Computed values

Task: estimate the PBEsol result for a substitutional Si impurity at the Sb site (site 1 of 2) in orthorhombic RbFrSb3 (Fmmm, No. 69) (1/18 substitution) (remark: doubtful: the moment doesn't fit the electron count, so bands are partly filled on this k-mesh).
Answer: total spin moment per cell 0.705 μ_B and highest spin moment of any atom 0.090 μ_B

Q: What does r2SCAN give for the (110) surface of CoPt2 (I41/amd) (6.7 Å film)?
A: The surface energy is 2.08 J m⁻².

Task: estimate the LAK result for a substitutional Ir impurity at the Ge site in A15 Nb3Ge (Pm-3n, No. 223) (with 12.5% iridium).
Answer: N(E) within ~0.4 eV of EF 0.872 states/eV per atom

Q: What does PBEsol give for a neutral Cu-on-Ni antisite (next to 6 Cu and 6 Ni) in Ni5Cu4 (I4/mmm) (27-atom cell)?
A: The N(E) within ~0.4 eV of EF is 1.384 states/eV per atom, the near-EF spin polarization is -11.45 % and the highest spin moment of any atom is 0.153 μ_B.

Task: estimate the optB88-vdW result for a free-standing 2D crystal of monoclinic PdSeO3 (C2/m, No. 12) (layer number N = 1).
Answer: ionisation energy 4.81 eV

Q: What does r2SCAN give for a film with its surfaces parallel to the (110) planes of SnPd (approx. thickness 10 Å, Pb instead of the outermost Sn)?
A: The electron work function is 4.18 eV.

Task: estimate the HSE06 result for rhombohedral Ga3WHf2 (R-3m, No. 166).
Answer: θD^el 359.2 K

Q: What does HISS give for orthorhombic VBaS3 (Cmc2_1, No. 36)?
A: The magnetic moment per atom is 0.20 μB per atom.

Task: estimate the r2SCAN result for Cs2RhF4Cl2 (I4/mmm).
Answer: highest spin moment of any atom 0.666 μ_B

Q: What does r2SCAN give for a substitutional Cu impurity at the Ni site (site 1 of 3) in monoclinic Ni5Co4Fe3 (P2/m, No. 10) (1/10 substitution)?
A: The substitution energy is 0.38 eV.

Q: What does vdW-DF3-opt2 give for a neutral Ni vacancy in NiAgAl3 (R3m) (35-atom cell)?
A: The N(E) within ~0.4 eV of EF is 0.494 states/eV per atom.

Task: estimate the WC result for tetragonal Mg2SeS (P-4m2, No. 115).
Answer: volume 24.3 Å^3/atom

Task: estimate the r2SCAN result for a substitutional Nb impurity at the Ta site (site 3 of 3) in monoclinic Mo3Ta5 (C2/m, No. 12) (1/15 substitution).
Answer: a-axis lattice constant 10.28 Å, unit-cell edge length b 3.220 Å, c-axis length 9.277 Å, average of the 14 shortest interatomic distances from the doping site 2.996 Å and volumetric strain based on volume per atom 0.013 %

Q: What does r2SCAN give for a neutral vacancy on the Al sublattice in monoclinic AlCa2GeP (P2_1/m, No. 11) (30-atom host supercell)?
A: The mean outward displacement of first-shell atoms from the defect site is 0.071 Å and the maximum host-atom displacement is 0.605 Å.

Q: What does r2SCAN give for a substitutional Hg impurity at the Ga site (site 1 of 3) in orthorhombic Ga5Zr3 (Cmcm, No. 63) (1/20 substitution)?
A: The a-axis lattice constant is 8.848 Å, the unit-cell edge length b is 7.142 Å, the c-axis length is 9.089 Å, the average of the 11 shortest interatomic distances from the doping site is 2.903 Å and the volumetric strain based on volume per atom is 1.204 %.

Q: What does r2SCAN give for rhombohedral Sn4AgCo2 (0001) (R-3m, No. 166) (thickness t = 9.0 Å)?
A: The electron work function is 4.29 eV.

Q: What does LDA give for RhTeBr (P3m1) (remark: doubtful)?
A: The harmonic mean of the directional hole effective masses is 1.492 m₀.

Task: estimate the PET-OMat-S (machine-learned potential) result for Cr substituting for Cd in CdSe (Fm-3m) (1 in 27).
Answer: substitution energy 0.26 eV

Q: What does MACE-MPA-0 (machine-learned potential) give for LaIn6 (P4/nbm)?
A: The lowest q = 0 optical phonon frequency ν_opt (minus sign if imaginary) is 17.23 cm-1.

Task: estimate the r2SCAN result for trigonal NbLi2F6 (11-20) (P-31m, No. 162) (thickness t = 9.9 Å).
Answer: N(E) within ~0.2 eV of EF 1.153 states/eV per atom

Q: What does HSE06 give for rhombohedral Sc4S (10-11) (R-3m, No. 166) (thickness t = 8.8 Å)?
A: The calculated bandgap is 0.00 eV.

Q: What does HSE06 give for As substituting for P in KZnP (P63/mmc) (1 in 8)?
A: The calculated maximum gap around the Fermi energy is 1.563 eV and the calculated HOMO-LUMO gap is 1.563 eV.

Q: What does SOGGA give for monoclinic Sn4Pd2La3 (010) (C2/m, No. 12) (thickness t = 4.7 Å) (remark: doubtful: it includes the strain energy of another functional's geometry)?
A: The surface energy is 1.04 J m⁻².

Task: estimate the r2SCAN result for a substitutional I impurity at the S site (3-fold site) in marrite (PbAgAsS3) (1/12 substitution).
Answer: substitution energy 0.70 eV

Q: What does PBEsol give for a substitutional F impurity at the C site in tetragonal HfCrCN (P4/mmm, No. 123) (1/8 substitution) (remark: doubtful: the result may have an error that comes from the set-up or the analysis)?
A: The highest spin moment of any atom is 2.275 μ_B.

Task: estimate the HISS result for tetragonal TaGdNaKO5 (P4/nmm, No. 129).
Answer: calculated bandgap 5.57 eV

Q: What does r2SCAN give for a neutral Cu interstitial defect in monoclinic Sr6N2OF3 (C2/m, No. 12) (36-atom supercell, referenced to the pure elements)?
A: The energy of formation is 2.37 eV.

Task: estimate the SevenNet-0+D3(BJ) (machine-learned potential) result for a substitutional Ga impurity at the B site in cubic LiBC4N4 (P-43m, No. 215) (1/4 substitution).
Answer: substitution energy 2.12 eV

Task: estimate the r2SCAN result for tetragonal GeP (110) (thickness t = 5.0 Å).
Answer: electron work function 5.05 eV

Task: estimate the LDA (VWN) result for orthorhombic Pt2Nb (100) (Immm, No. 71) (thickness t = 7.0 Å).
Answer: N(E) within ~0.2 eV of EF 0.862 states/eV per atom

Q: What does r2SCAN give for the (110) surface of YSc2Pd3 (P4/mmm) (9.4 Å film)?
A: The surface energy is 1.16 J m⁻².

Q: What does PBEsol give for Si substituting for P (site 4 of 5) in In4Al2NP5 (Pm) (1 in 10)?
A: The substitution energy is 1.75 eV.